When Ge5Si7C4 in Pm (-1% uniaxial strain along [001]) is calculated with r2SCAN meta-GGA, the electronic density of states near the Fermi level (within about 0.4 eV) is 0.048 states/eV per atom, the ΔE vs. the undeformed cell is 0.938 meV per atom and the uniaxial stress (tension positive) is -1.913 GPa.
When Co2Ir2CuRu2 in Pm (on the lattice of Co2Ni2CuRu2) is calculated with r2SCAN meta-GGA, the electronic density of states near the Fermi level (within about 0.4 eV) is 0.909 states/eV per atom, the spin polarisation near the Fermi level is -16.44 % and the maximum local spin moment is 1.998 μB.
When LaCu3O4 in Pm-3n (at 8 GPa) is calculated with r2SCAN meta-GGA, the electronic density of states near the Fermi level (within about 0.4 eV) is 0.391 states/eV per atom.
When Sr4In2Zn6Sn3Ge5 in Fmm2 (-1.5% biaxial strain in the (001) plane) is calculated with r²SCAN+rVV10 (remark: doubtful), the electronic density of states near the Fermi level (within about 0.4 eV) is 0.161 states/eV per atom.
We ran r2SCAN meta-GGA on LTO La2CuO4 (-3% biaxial strain in the (001) plane) and found that its electronic density of states near the Fermi level (within about 0.4 eV) is 0.153 states/eV per atom, its ΔE vs. the undeformed cell is 18.88 meV per atom and its average in-plane stress (σ_xx + σ_yy)/2 (tensile > 0) is -7.354 GPa.
We ran BLYP on TaAg4 in C2/m and found that its electronic density of states near the Fermi level (within about 0.4 eV) is 0.709 states/eV per atom.
When Li5MnPt6 in Immm (no spin) is calculated with optPBE-vdW, the electronic density of states near the Fermi level (within about 0.4 eV) is 0.730 states/eV per atom.
We ran r2SCAN meta-GGA on Co2Pt2Ni3Al7 in P4/mmm (on the lattice of Ir2Pt2Ni3Al7) and found that its electronic density of states near the Fermi level (within about 0.4 eV) is 0.457 states/eV per atom, its G_H is 58.23 GPa, its Hill-averaged Young's modulus is 154.8 GPa, its C11 is 197.3 GPa, its C12 is 115.7 GPa and its C13 is 140.2 GPa.
We ran r2SCAN meta-GGA on Sc6As3Sb2Bi in C2/m and found that its electronic density of states near the Fermi level (within about 0.4 eV) is 0.174 states/eV per atom.
When SbAl6P7 in R3m is calculated with DFT (PBEsol), the electronic density of states near the Fermi level (within about 0.4 eV) is 0.212 states/eV per atom.
When AgTlS2 in Amm2 is calculated with r2SCAN meta-GGA, the electronic density of states near the Fermi level (within about 0.4 eV) is 0.276 states/eV per atom.
When Ge5S6 in C2/m is calculated with DFT (PBEsol), the electronic density of states near the Fermi level (within about 0.4 eV) is 0.345 states/eV per atom.
When Ti4Mn3Fe in P4/mmm is calculated with SCAN, the electronic density of states near the Fermi level (within about 0.4 eV) is 1.068 states/eV per atom.
When Ag8In3Sn in R3m (+3% uniaxial strain along [0001]) is calculated with HSE12 (remark: doubtful), the electronic density of states near the Fermi level (within about 0.4 eV) is 0.296 states/eV per atom.
When HgSnAs2 in Cm is calculated with SCAN+rVV10 (remark: doubtful), the electronic density of states near the Fermi level (within about 0.4 eV) is 0.196 states/eV per atom.
When UCu2Si2 in I4/mmm is calculated with r2SCAN meta-GGA (remark: doubtful: the average over energy may be far from the value at the Fermi level itself, and can even change the other way), the electronic density of states near the Fermi level (within about 0.4 eV) is 0.569 states/eV per atom.
We ran r2SCAN meta-GGA on CeCuHf2N4 in Cmcm (+2.4% biaxial strain in the (001) plane) and found that its electronic density of states near the Fermi level (within about 0.4 eV) is 0.354 states/eV per atom, its spin polarisation near the Fermi level is 76.52 %, its maximum local spin moment is 0.678 μB, its ΔE vs. the undeformed cell is 20.23 meV per atom and its average in-plane stress (σ_xx + σ_yy)/2 (tensile > 0) is 10.51 GPa.
When HfTiCo2B6 in C2/m is calculated with DFT (PBEsol), the electronic density of states near the Fermi level (within about 0.4 eV) is 0.273 states/eV per atom.
When ZrSn3S7Te in P3m1 is calculated with optB88-vdW, the electronic density of states near the Fermi level (within about 0.4 eV) is 0.195 states/eV per atom.
When LaCuSb2O7Cl in P4/mmm is calculated with revTPSS, the electronic density of states near the Fermi level (within about 0.4 eV) is 0.269 states/eV per atom, the spin polarisation near the Fermi level is -37.96 % and the maximum local spin moment is 0.639 μB.
When WSnSSe2Te in P3m1 is calculated with r²SCAN+rVV10, the electronic density of states near the Fermi level (within about 0.4 eV) is 0.182 states/eV per atom.
We ran DFT (PBEsol) on LuB12 in Fm-3m (remark: doubtful) and found that its electronic density of states near the Fermi level (within about 0.4 eV) is 0.074 states/eV per atom.
When Nb4Ru4CN3 in P-1 is calculated with DFT (PBEsol), the electronic density of states near the Fermi level (within about 0.4 eV) is 0.653 states/eV per atom and the ΔE vs. I4mm order is -4.700 meV per atom.
When V6Cr5Al in Immm is calculated with DFT (PBEsol), the electronic density of states near the Fermi level (within about 0.4 eV) is 0.907 states/eV per atom, the G_H is 68.93 GPa, the Hill-averaged Young's modulus is 187.4 GPa, the ν_VRH is 0.359, the longitudinal sound velocity v_l (polycrystalline) is 6.837 km/s and the transverse sound velocity v_t of the polycrystalline aggregate is 3.204 km/s.